reaction Ni(CH2CHCH2)(Cp)* + O* → Ni(cyclo[CCHCHCHCH])(CH2CHCH2)* + OH* on Ni(111) | rev-vdW-DF2 | stretched C-H bond length in the TS geometry (bond breaking): 1.45 angstrom | H···O distance in the TS geometry (bond making): 1.26 angstrom | modulus of the imaginary harmonic frequency of the transition structure on a rigid slab: 1506 cm⁻¹ | net charge on the adsorbate at the saddle point (Bader partitioning): -0.75 e | zero-point vibrational energy correction to the forward reaction barrier: -0.11 eV
O-exchanged, initially bare TiN(100) (5.6 N nm⁻² replaced), reaction N(surface) + 1/2 O2(g) → O(surface) + 1/2 N2(g), 0.71 nm² supercell | r2SCAN+rVV10 (remark: not checked against measurements) | average reaction energy from zero to this coverage: -1.93 eV
NH<sub>3</sub>-assisted water attack on Si(SiH<sub>3</sub>)<sub>3</sub>–F (molecular model of halogen-etched silicon) with Si–F bond rupture in aqueous solution, 3 additional explicit H₂O, etchant at 1 mol L⁻¹, associative reaction path | ωB97M-V/SMD//B3LYP-D4 (remark: this method missed its lab check) | electronic energy of the reactant complex relative to the isolated reactants: -43.3 kJ mol⁻¹ | electronic energy of TS1 (Si–O bond formation and H transfer) relative to the separated reactants: -30.9 kJ mol⁻¹ | electronic energy ΔE of the addition intermediate referenced to the free reactants: -51.0 kJ mol⁻¹ | TS2 electronic energy (Si-F bond breaks, vs. free reactants): -38.3 kJ mol⁻¹ | electronic energy of the product complex relative to the isolated reactants: -63.8 kJ mol⁻¹
GdScO<sub>3</sub> perovskite, single-domain P21/m film, (001) orientation, biaxial strain of +1%, a ≤ b in pseudocubic notation, fixed cell at 0 K | DFT (LDA) (remark: not checked against measurements) | orientationally averaged static dielectric constant: 24.7 | static relative permittivity along the film normal: 22.0 | static k-value in the a direction: 24.6 | static relative permittivity along the b axis: 27.6 | static dielectric tensor component ε<sub>cc</sub>: 21.9
amorphous 2:1:1 indium-gallium-zinc oxide, O atom (bonded to 1 In, 1 Ga and 2 Zn; to 1 In, 1 Ga and 1 Zn without the defect; 2.50 Å from the defect) at an O vacancy holding two H (charge 0; as two H on metals; the missing O was bonded to 1 In, 1 Ga and 1 Zn; nearest metals Zn at 1.5 Å, Ga at 2.0 Å, In at 2.2 Å, Ga at 2.8 Å and Zn at 3.7 Å) | LAK on r2SCAN geometries (remark: such values missed their lab check; a learned potential made the glass) | ¹⁷O quadrupole coupling C_Q (eQV_zz/h): -2.89 MHz
Ru_Ta substitutional defect in amorphous Ta<sub>40</sub>W<sub>35</sub>Si<sub>25</sub>, avg. over sites | RPBE on r2SCAN geometries (remark: not checked against measurements; a learned potential made the glass; only 2 sites gave a value) | substitutional formation energy referenced to bulk Ru and bulk Ta: -0.02 eV
amorphous 1:3:2 indium-gallium-zinc oxide, O atom (bonded to 1 Ga and 2 Zn; 3.70 Å from the defect) at an O vacancy holding one H (charge +1; as H on metal; the missing O was bonded to 2 Ga and 1 Zn; nearest metals Ga at 1.7 Å, Zn at 1.9 Å, Ga at 2.1 Å, Ga at 2.9 Å and In at 3.5 Å) | HSE06 on r2SCAN geometries (remark: such values missed their lab check; a learned potential made the glass) | ¹⁷O quadrupole coupling C_Q (eQV_zz/h): 4.61 MHz
zinc-blende GaAs [F-43m], Sn on Ga's site, charge +1, no free-carrier scattering, 1e20 defects/cm³ | PBEsol (partly with r2SCAN force constants) + T-matrix and Boltzmann transport (remark: the same calculation in r2SCAN missed its lab check on dopants that give free carriers; the defect's scattering is probably a little low) | k<sub>L</sub> (T = 200 K): 44.6 W/mK | k<sub>L</sub> (T = 400 K): 22.0 W/mK | k<sub>L</sub> (T = 600 K): 14.2 W/mK
SiCl<sub>3</sub>F* ⟶ SiCl<sub>3</sub>* + F* at the Si-terminated (011) facet of PtSi (lattice constants b < a < c) | RPBE//rev-vdW-DF2 (remark: not checked against measurements) | ΔE of reaction with adsorbates at infinite separation: -1.21 eV
paratellurite (tellurium dioxide), Y-on-Te substitution (YTe) | DFT-r2SCAN (remark: this charge state isn't settled) | net atomic charge of Y from Bader analysis, defect charge state +2: 2.31 e | net atomic charge of Y from Bader analysis, defect charge state -1: 2.30 e
pair of neutral H and C atoms in vacuum, ΔE = E<sub>pair</sub> − ΣE_atom, lowest electronic state identified | scalar-relativistic LDA (remark: not checked against measurements) | interaction energy ΔE<sub>int</sub> at 0.6 Å: 9.253 eV | interaction energy ΔE<sub>int</sub> at 0.7 Å: 2.640 eV | interaction energy ΔE<sub>int</sub> at 0.8 Å: -0.936 eV | interaction energy ΔE<sub>int</sub> at 0.9 Å: -2.798 eV
interstitial hydrogen in amorphous indium gallium zinc oxide (In:Ga:Zn = 1:2:1), S2 (171-atom structural model) | DFT-r2SCAN (remark: a learned potential made the glass; the activation energy is too high, to judge by measurements) | long-range diffusion barrier relative to the most stable site, q = +1: 1.34 eV
substitutional C on Si sites at the (112)[1-10] symmetric tilt grain boundary of C11b-WSi<sub>2</sub>, A = 0.82 nm² per solute | DFT-PBEsol (remark: not checked against measurements) | Rice-Wang change in work of separation per solute atom, solute at its most stable site on either fracture surface (negative if embrittling): 0.84 eV
bare Cu(111) surface, O atom (bonded to C, and to Cu of the surface) of intact adsorbed tBuCOOH, surface concentration Γ = 1.14 nm⁻² | r2SCAN on r2SCAN+rVV10 geometries | initial-state Bader charge of O (no core hole): -1.22 e | Bader charge on O in the core-hole state, including the charge of the hole: -0.75 e | Bader electron gain ΔN of the adsorbate in response to core ionization (overestimates the transferred charge): 0.57
oxygen vacancy near the interface of silicon (001) with Si<sub>4</sub>O<sub>5</sub>N<sub>2</sub>, 1.9 Å into the amorphous Si4O5N2 from interface 1, total charge 0, reaction: Si-Si + H2 → Si-H + H-Si | HSE06 + transition-state theory with a kT/h prefactor (remark: one path at one site in one model; not checked against measurements) | base-10 logarithm of the zero-point-corrected forward rate in s⁻¹ at 125 °C: -10.0 | base-10 logarithm of the zero-point-corrected forward rate in s⁻¹ at 400 °C: -0.4 | log10 k<sub>r</sub> (s⁻¹, ZPE-corrected, T = 125 °C): -13.1 | log10 k<sub>r</sub> (s⁻¹, ZPE-corrected, T = 400 °C): -2.2
CuAu-ordered Ga<sub>0.5</sub>Al<sub>0.5</sub>As, Zn interstitial defect (Zn<sub>i</sub>), ordered alloy | DFT-HSE06 (remark: a lower state may be missing; a charge may not be stable; this method missed its lab check on levels) | zero-phonon line for hole capture in charge state +1: 1.09 eV | relaxation energy for hole capture in charge state +1: 0.14 eV | avg. phonon energy (h⁺ capture at q = +1): 32 meV | HR factor S, lower limit (h⁺ capture, charge state +1): 4.3 | classical barrier ΔE<sub>b</sub> for non-radiative hole capture in the +1 charge state: 1.66 eV | PL band maximum ħω_max for radiative capture of a VBM hole in charge state +1: 0.96 eV
splitting of adsorbed Ti(CH<sub>3</sub>)<sub>2</sub> into adsorbed Ti(CH<sub>2</sub>)(CH<sub>3</sub>) and one hydrogen adatom on the silicon-terminated (210) face of TiSi (axis lengths b < c < a) | harmonic transition-state theory on optB88-vdW//rev-vdW-DF2 (remark: the same calculation in rev-vdW-DF2 missed its lab check on barriers) | log10 of the forward rate constant in s⁻¹ at 200 °C: 3.1 | log10 of the forward rate constant in s⁻¹ at 300 °C: 4.8 | log10 of the forward rate constant in s⁻¹ at 400 °C: 6.1 | log10 of the reverse rate coefficient in s⁻¹ per surface site at 300 °C, for unit coverages of the reacting species: 8.2
tetragonal dititanium nitride [#136], vacancy-assisted Au migration, replacing titanium, with a titanium-site vacancy as its partner | DFT-r2SCAN | μ(Au) at the transition state: 0.0 μ_B | transition-state relaxation volume: 3.1 Å^3 | shortest Au–N separation in the transition-state geometry: 2.39 angstrom | shortest Au–Ti separation in the transition-state geometry: 2.64 angstrom
single magnesium solute atom on a substitutional site 3.0 Å below the (10-10) surface of ruthenium | rev-vdW-DF2 | height h of Mg above the top atoms of the bare surface: -3.02 angstrom | Mg off-centering distance: 0.01 angstrom | Mg–Ru NN distance: 2.68 angstrom | atoms-in-molecules (AIM) charge of magnesium: 1.51 e | largest shift in a host atom's position: 0.06 angstrom
1T-hafnium disulfide [#164], Ta interstitial defect (Ta<sub>i</sub>), with the chemical potential of tantalum at 0 eV with respect to the elemental reference phase | r2SCAN+rVV10 with HSE06 band edges (remark: a lower state may be missing; not converged with the cell's size; not checked against measurements) | defect formation energy at the valence band maximum (q = +4): -3.98 eV
amorphous 10:1:1 indium-gallium-zinc oxide, O atom (bonded to 3 In and 1 Zn; 3.84 Å from the defect) at an O vacancy (charge +2; the missing O was bonded to 4 In; nearest metals In at 2.1 Å, In at 2.4 Å, In at 2.6 Å, In at 2.6 Å and Zn at 3.4 Å) | DFT-r2SCAN (remark: such values missed their lab check; a learned potential made the glass) | ¹⁷O quadrupole coupling C_Q (eQV_zz/h): -2.77 MHz | electric-field-gradient (EFG) asymmetry η: 0.47
cubic zirconium nitride [#225], isolated [111] nanowire with a diameter of 0.62 nm, made, 20-atom Zr<sub>10</sub>N<sub>10</sub> repeat unit | RPBE on rescaled r2SCAN geometries | broadened density of states at the Fermi level (E<sub>F</sub> in the band gap): 0.0750 states/(eV atom)
bare Mo(110) surface, Br atom (bonded to H, and to 2 Mo of the surface) of intact adsorbed HBr, surface concentration Γ = 0.89 nm⁻² | r2SCAN+rVV10 (remark: at best metastable, as a reacted form is lower) | bromine–hydrogen bond length: 1.48 angstrom | shortest adsorbate–surface Br–Mo distance: 2.73 angstrom | largest Br(adsorbate)–Mo(surface) bond distance: 2.77 angstrom | height along the surface normal, measured from the adsorbate-free slab's topmost heavy atom: 2.4 angstrom
surface reaction Ru(C<sub>2</sub>H<sub>4</sub>)Cl(CO)<sub>3</sub>_ads → RuCl(CO)<sub>3</sub>_ads + C<sub>2</sub>H<sub>4</sub>_ads on RuAl(100), Al termination | RPBE//rev-vdW-DF2 (remark: this method puts whole depositions too far uphill) | ΔE of reaction with adsorbates at infinite separation: -0.78 eV